PtSbTe [Pmn21] / r²SCAN+rVV10 / Bader partial charge averaged over Pt sites: -0.68 e / Bader partial charge averaged over Sb sites: 0.63 e / Bader partial charge averaged over Te sites: 0.05 e
SrMgSnBr6 [P42nm] / r²SCAN+rVV10 / electric field gradient Vzz at Sr: -1.40 ×10²¹ V/m² / EFG asymmetry (Sr): 0.76 / absolute value of eQV_zz/h at the strontium nucleus: 10.3 MHz / highest nuclear quadrupole resonance frequency of strontium: 1.64 MHz / electric field gradient Vzz at Mg: 0.30 ×10²¹ V/m² / EFG asymmetry (Mg): 0.81
K3Mg2F7 [I4/mmm] / r2SCAN / distance to the convex hull: 0.0 meV per atom / cohesive energy Ec: 4.48 eV per atom / mass density: 2.99 g/cm3
Ti5Ir4Zn [P4/mmm] / r2SCAN / DOS(EF) (with SOC): 0.98 per eV per atom / cohesive energy Ec including the spin-orbit interaction: 5.77 eV per atom
Ba3GeAs4 [Pnma] / r²SCAN+rVV10 / mean atoms-in-molecules (AIM) basin volume for Ba: 28.6 Å³ / mean atoms-in-molecules (AIM) basin volume for Ge: 19.1 Å³ / mean atoms-in-molecules (AIM) basin volume for As: 34.1 Å³
Sc3Au2Ga3 [Cmcm] / r2SCAN / optical dielectric constant (real part, 633 nm): -0.98 / ε2 at 633 nm: 16
AgSO4·H2O [P-1] / r²SCAN shifted to the HSE06 gap / calculated onset–gap separation (E_onset − E_gap): 0.05 eV / direct absorption edge (α = 10 μm⁻¹): 2.24 eV / α at 589 nm (direct transitions only): 0.00 per μm / theoretical maximum power conversion efficiency of a 0.5 μm thick solar cell from direct absorption: 16.1 %
NiIrSe4 [C2/m] / r²SCAN+rVV10 / optical reflectivity R at 450 nm: 43 % / optical reflectivity R at 550 nm: 46 % / optical reflectivity R at 633 nm: 53 % / optical reflectivity R at 650 nm: 55 %
KI4Br [P-1] / r²SCAN+rVV10 / calculated minimum direct band gap with spin-orbit coupling: 1.68 eV
La3RuPd2 [P4/mmm] / r2SCAN / La 5d PDOS per atom integrated over occupied states: 2.1 / occupied La 5d band centre relative to EF: -2.36 eV / La 4f PDOS per atom integrated over occupied states: 0.2 / occupied La 4f band centre relative to EF: -1.97 eV / Ru 4d PDOS per atom integrated over occupied states: 7.4 / occupied Ru 4d band centre relative to EF: -1.76 eV
diphosphorus pentoxide [P41212] / r2SCAN / r2SCAN band gap before spin-orbit correction: 5.06 eV [experiment: P2O5 (amorphous): optical gap 8.6 eV (UV absorption edge)]
Y6S5 [C2/m] / r2SCAN / width of the hyperbolic frequency range: 0.00 eV / mean imaginary dielectric constant ε₂ due to interband transitions at wavelengths of 800 to 2500 nm: 41
ZrTaFe2 [P4/mmm] / r2SCAN / bare intraband plasma frequency ħω_p: 3.96 eV / ħω of the lowest plasmon: 19.73 eV / absorptance averaged over the solar spectrum in the opaque limit: 42 % / fraction of daylight transmitted by a 10-nm-thick film: 19 % / mean imaginary dielectric constant ε₂ due to interband transitions at wavelengths of 800 to 2500 nm: 35
Ba2YTi3O8 [P4/mmm] / r²SCAN+U / electric field gradient Vzz at Ba: 4.96 ×10²¹ V/m² / EFG asymmetry (Ba): 0.00 / absolute value of eQV_zz/h at the barium nucleus: 28.3 MHz / highest nuclear quadrupole resonance frequency of barium: 14.2 MHz / electric field gradient Vzz at Y: 3.10 ×10²¹ V/m² / EFG asymmetry (Y): 0.00
BaNi4As2 [Cmmm] / r2SCAN / mean atoms-in-molecules (AIM) basin volume for Ba: 25.4 Å³ / mean atoms-in-molecules (AIM) basin volume for Ni: 12.4 Å³ / mean atoms-in-molecules (AIM) basin volume for As: 22.2 Å³
SmAuGe [P63mc] / r2SCAN / interband imaginary permittivity ε″ at 0.5 eV: 8.9 / interband imaginary permittivity ε″ at 0.75 eV: 9.2 / interband imaginary permittivity ε″ at 1 eV: 10 / interband imaginary permittivity ε″ at 1.25 eV: 19 / interband imaginary permittivity ε″ at 1.5 eV: 36 / interband imaginary permittivity ε″ at 2 eV: 31